| formula | space group | case | functional | remark | integrated p spin density inside the atomic PAW sphere [electrons] |
|---|---|---|---|---|---|
| low quartz (silica) | - | iron at the silicon position, charge +1, spin 3/2, about C2 symmetry, nucleus: O with 1 Fe at 1.69 Å and 1 Si at 1.69 Å, 1.69 Å from the atom with the most spin, mean of 2 alike | HSE06 | - | 0.013 |
| monoclinic HfO2 | P21/c | La on Hf's site, charge +1, spin 1, about C1 symmetry, nucleus: O with 1 O at 2.10 Å and 4 Hf at 2.20 to 2.45 Å, 2.1 Å from the atom with the most spin | HSE06 | a lower, rearranged state exists | 0.383 |
| α-gallium nitride | - | gallium-on-nitrogen antisite, charge +2, spin 1, about C3v symmetry, nucleus: N with 4 Ga at 1.91 to 1.96 Å, 3.28 Å from the atom with the most spin, mean of 6 alike | HSE06 | - | 0.050 |
| wurtzite zinc oxide | - | zinc-site vacancy paired with aluminum at the zinc position, charge 0, spin 1/2, about C1 symmetry, nucleus: O with 3 Zn at 2.00 to 2.01 Å, with the most spin | HSE06 | - | 0.688 |
| sapphire (alumina) | - | aluminum-site vacancy, charge -1, spin 1, about C1 symmetry, nucleus: O with 4 Al at 1.85 to 2.08 Å, 2.3 Å from the atom with the most spin, mean of 2 alike | HSE06 | - | 0.112 |
| beta-silicon nitride | No. 176 | nitrogen-site vacancy paired with oxygen at the nitrogen position, charge -1, spin 1/2, on the N site with 3 Si at a mean 1.73 Å and the N site with 3 Si at a mean 1.74 Å, about Cs symmetry, nucleus: N with 3 Si at 1.72 to 1.74 Å, 3.77 Å from the atom with the most spin, mean of 2 alike | HSE06 | - | 0.006 |
| IGZO (InGaZnO$_4$) | No. 10 | oxygen-site vacancy paired with lithium at the zinc position, Ga and Zn ordered in rows, charge 0, spin 1/2, on the O site with 3 In and 1 Zn at a mean 2.12 Å, about Cs symmetry, nucleus: O with 1 Zn at 2.03 Å and 3 In at 2.13 to 2.19 Å, 3.94 Å from the atom with the most spin | HSE06 | this charge is never the stable one | 0.051 |
| hafnon (hafnium silicate) | - | aluminum at the silicon position, charge 0, spin 1/2, about Cs symmetry, nucleus: O with 1 Al at 1.82 Å and 2 Hf at 2.20 to 2.35 Å, with the most spin | HSE06 | a lower, rearranged state exists | 0.670 |
| β-Ga2O3 | C2/m | C on O's site next to a vacancy of O, charge +1, spin 1/2, on the O site with 3 Ga at a mean 1.91 Å and the O site with 4 Ga at a mean 2.01 Å, about Cs symmetry, nucleus: O with 3 Ga at 1.82 to 1.96 Å, 2.82 Å from the atom with the most spin, mean of 2 alike | HSE06 | this charge is never the stable one | 0.017 |
| sinoite (disilicon dinitride oxide) | - | silicon-site vacancy paired with an oxygen-on-nitrogen antisite, charge 0, spin 1/2, about C1 symmetry, nucleus: O with 2 Si at 1.62 to 1.64 Å, 3.56 Å from the atom with the most spin | HSE06 | - | 0.012 |
| h-boron nitride | No. 194 | hydrogen interstitial paired with a boron-site vacancy, at the measured lattice, charge 0, spin 1, about C2v symmetry, nucleus: N with 2 B at 1.40 Å, with the most spin, mean of 2 alike | HSE06 | - | 0.557 |
| monoclinic ZrO2 | P21/c | interstitial F next to interstitial H, charge +1, spin 1/2, about C1 symmetry, nucleus: O with 1 F at 2.14 Å, 3 Zr at 2.19 to 2.23 Å and 1 O at 2.25 Å, with the most spin | HSE06 | - | 0.620 |
| ordered Hf$_{0.5}$Zr$_{0.5}$O$_2$ | No. 7 | magnesium at the hafnium position, polar orthorhombic phase, Hf and Zr in alternate (001) planes, charge -1, spin 1/2, about C1 symmetry, nucleus: O with 2 Hf at 2.03 to 2.21 Å and 1 Zr at 2.17 Å, 2.6 Å from the atom with the most spin | HSE06 | - | 0.062 |